DFT results

tetragonal TiPt₅P (space group P4/mmm, #123), +2.25% shear, axes [110] and [001]
functional: DFT (LDA)
density of states within about 0.2 eV of the Fermi level: 0.612 states/eV per atom
energy relative to the unstrained cell: 1.631 meV/atom
shear stress: 1.579 GPa

tetragonal LaCr₂Si₂C (space group P4/mmm, #123), +0.5% strain applied along the [001] axis
functional: r²SCAN+rVV10
density of states within about 0.2 eV of the Fermi level: 0.566 states/eV per atom
energy relative to the unstrained cell: 0.296 meV/atom
uniaxial stress, positive in tension: 1.285 GPa

trigonal Mg₃Cu₂ZnSi₂ (space group P3m1, #156), in the Mg₃Ir₂ZnSi₂ lattice
functional: HISS+SOC
density of states within about 0.2 eV of the Fermi level: 0.248 states/eV per atom

tetragonal LiO (space group P4₂/mmc, #131), in the AgO lattice
functional: DFT (r2SCAN)
density of states within about 0.2 eV of the Fermi level: 1.264 states/eV per atom
mean Fermi velocity: 2.203 10⁵ m/s
Drude plasma energy (mean over directions): 4.215 eV
Drude plasma energy (in the basal plane): 2.905 eV
Drude plasma energy (along c): 6.035 eV
resistivity times mean free path, ρλ (mean over directions): 9.145 10⁻¹⁶ Ω m²

orthorhombic IrB (space group Immm, #71)
functional: r²SCAN+SOC
density of states within about 0.2 eV of the Fermi level: 0.325 states/eV per atom
mean Fermi velocity: 4.957 10⁵ m/s

SrAu3Zn2 (space group P6/mmm)
functional: DFT-PBEsol
density of states within about 0.2 eV of the Fermi level: 0.396 states/eV per atom
shear modulus (Hill average): 28.29 GPa
Young's modulus (Hill average): 77.18 GPa
elastic constant C11: 117.4 GPa
elastic constant C12: 67.07 GPa
elastic constant C13: 88.74 GPa

tetragonal ScIrPdIn (space group I4̄m2, #119)
functional: DFT (r2SCAN)
density of states within about 0.2 eV of the Fermi level: 0.410 states/eV per atom
mean Fermi velocity: 5.889 10⁵ m/s

tetragonal Ru₂Ga₃ (space group I4/mmm, #139), +0.75% strain applied along the [100] axis
functional: DFT-PBEsol
density of states within about 0.2 eV of the Fermi level: 0.412 states/eV per atom
energy relative to the unstrained cell: 0.536 meV/atom
uniaxial stress, positive in tension: 1.675 GPa

tetragonal W₅MoAl₂ (space group P4̄m2, #115)
functional: r²SCAN+SOC
density of states within about 0.2 eV of the Fermi level: 0.404 states/eV per atom

rock salt ZrC, -2% strain applied along the [111] axis
functional: hybrid DFT (HSE06)
density of states within about 0.2 eV of the Fermi level: 0.106 states/eV per atom
energy relative to the unstrained cell: 6.937 meV/atom
uniaxial stress, positive in tension: -8.514 GPa

monoclinic Nb₂TiMo (space group C2/m, #12)
functional: LDA (VWN)
density of states within about 0.2 eV of the Fermi level: 1.294 states/eV per atom
mean Fermi velocity: 4.366 10⁵ m/s

β1-Cu₃Al, -1.5% strain applied along the [111] axis
functional: hybrid DFT (HSE06)
density of states within about 0.2 eV of the Fermi level: 0.219 states/eV per atom
mean Fermi velocity: 14.38 10⁵ m/s
energy relative to the unstrained cell: 1.509 meV/atom
uniaxial stress, positive in tension: -3.204 GPa

orthorhombic HgSnSe (space group Cmme, #67)
functional: OFR2
density of states within about 0.2 eV of the Fermi level: 0.126 states/eV per atom

Si2CGe (space group Fmm2), -2.4% uniaxial strain along [001]
functional: SCAN+rVV10
density of states within about 0.2 eV of the Fermi level: 0.030 states/eV per atom
energy relative to the unstrained cell: 5.269 meV/atom
uniaxial stress, positive in tension: -4.228 GPa

cubic CdLu₃N (space group Pm3̄m, #221)
functional: hybrid DFT (HSE06)
density of states within about 0.2 eV of the Fermi level: 0.129 states/eV per atom

hexagonal HgP₂ (space group P6₃/mmc, #194), 8 GPa
functional: TASK
density of states within about 0.2 eV of the Fermi level: 0.130 states/eV per atom

ZnYSn2 (space group I4/mmm)
functional: optB88-vdW
density of states within about 0.2 eV of the Fermi level: 0.396 states/eV per atom
mean Fermi velocity: 8.229 10⁵ m/s

WFe3Si2 (space group P4/mmm), +1.5% uniaxial strain along [100], other dimensions held
functional: DFT (r2SCAN)
density of states within about 0.2 eV of the Fermi level: 0.414 states/eV per atom
energy relative to the unstrained cell: 4.103 meV/atom
uniaxial stress, positive in tension: 7.722 GPa

orthorhombic TaMoAuPt (space group Pmmm, #47)
functional: rev-vdW-DF2
density of states within about 0.2 eV of the Fermi level: 0.932 states/eV per atom
mean Fermi velocity: 3.352 10⁵ m/s
shear modulus (Hill average): 103.0 GPa
Young's modulus (Hill average): 270.7 GPa
Poisson's ratio (Hill average): 0.315
longitudinal speed of sound in a polycrystal: 4.714 km/s

rhombohedral CsRhF₆ (space group R3̄, #148)
functional: GAM
density of states within about 0.2 eV of the Fermi level: 0.943 states/eV per atom
spin polarisation near the Fermi level: -100 %
largest spin moment on one atom: 1.199 μB

TaB (space group Cmcm), -0.8% biaxial strain in the (001) plane
functional: HSEsol
density of states within about 0.2 eV of the Fermi level: 0.181 states/eV per atom
mean Fermi velocity: 7.561 10⁵ m/s
energy relative to the unstrained cell: 2.939 meV/atom
mean in-plane stress, positive in tension: -5.510 GPa

NbAs2 (space group P6422)
functional: DFT (r2SCAN)
density of states within about 0.2 eV of the Fermi level: 0.528 states/eV per atom

rhombohedral BaRhAl₂ (space group R3̄m, #166)
functional: MS2
density of states within about 0.2 eV of the Fermi level: 0.735 states/eV per atom
mean Fermi velocity: 4.930 10⁵ m/s

trigonal LaSn₂Ge₂ (space group P3̄m1, #164), in the LaGa₂Ge₂ lattice
functional: r²SCAN+SOC
density of states within about 0.2 eV of the Fermi level: 0.556 states/eV per atom